Calculated properties

Q: What does DFT (PBEsol) give for a (1 1 0) slab of RuCoAl$_2$ (space group #123) (8.2 Å film)?
A: The surface energy per unit area is 2.48 J/m2.

Q: What does DFT (PBE) give for the (110) surface of HfSnO4 (space group I41/amd) (9.6 Å film)?
A: The surface energy per unit area is 0.86 J/m2.

Task: estimate the DFT (PBEsol) result for the (100) face of monoclinic VReSi4 (space group C2/m, monoclinic) (slab thickness = 11.5 Å).
Answer: surface energy per unit area 2.68 J/m2

Q: What does DFT (PBEsol) give for the (100) surface of α-ZrSi (space group Pnma) (3.5 Å film)?
A: The surface energy per unit area is 2.55 J/m2.

Task: estimate the PBE+D3(BJ) result for a (0 1 0) slab of InSe (space group #58) (16.6 Å film) (remark: doubtful: it includes the strain energy of another functional's geometry).
Answer: surface energy per unit area 0.68 J/m2

Task: estimate the DFT (PBE) result for a (10-10) slab of CoAl (space group #166) (6.2 Å film) (remark: doubtful: it includes the strain energy of another functional's geometry).
Answer: surface energy per unit area 1.50 J/m2

Task: estimate the PET-OMat-S (machine-learned potential) result for a (11-20) slab of PbSi$_3$C$_4$ (space group #156) (6.5 Å film).
Answer: surface energy per unit area 1.06 J/m2

Q: What does DFT (PBEsol) give for the (001) surface of YN (space group Fm-3m) (12.1 Å film) (remark: doubtful: it includes the strain energy of another functional's geometry)?
A: The surface energy per unit area is 1.09 J/m2.

Q: What does rev-vdW-DF2 give for the (100) surface of SrAgSF (space group P4/nmm) (6.1 Å film) (remark: doubtful: it includes the strain energy of another functional's geometry)?
A: The surface energy per unit area is 0.96 J/m2.

Q: What does DFT (PBEsol) give for a (1 0 1) slab of InTe (space group #140) (10.7 Å film)?
A: The surface energy per unit area is 0.42 J/m2.

Q: What does DFT (PBEsol) give for a (0 0 1) slab of pyrite-type AuSb$_2$ (13.3 Å film)?
A: The surface energy per unit area is 0.49 J/m2.

Q: What does PET-MAD-S 1.6 (machine-learned potential) give for a (11-20) slab of SrCaF$_4$ (space group #166) (7.9 Å film)?
A: The surface energy per unit area is 0.64 J/m2.